At the r2SCAN level, Eu6TeO12 (space group R-3) shows a minimum Te–O interatomic distance of 1.95 Å and a minimum Eu–O interatomic distance of 2.22 Å.
At the r²SCAN+rVV10 level, CsSrPS4 (space group P21/m) shows a formation enthalpy of -1.41 eV atom⁻¹.
At the r2SCAN level, Y2Ir4InSn3 (space group P-4m2) shows a minimum Ir–Sn interatomic distance of 2.55 Å, a minimum Ir–In interatomic distance of 2.68 Å and a minimum Y–Sn interatomic distance of 3.30 Å.
At the r²SCAN+U+rVV10 level, FeCdRbCl5 (space group C2/c) shows a mean Bader effective charge Q_B of Rb of 0.87 e, a mean Bader effective charge Q_B of Cd of 1.24 e, a mean Bader effective charge Q_B of Fe of 1.33 e and a mean Bader effective charge Q_B of Cl of -0.69 e.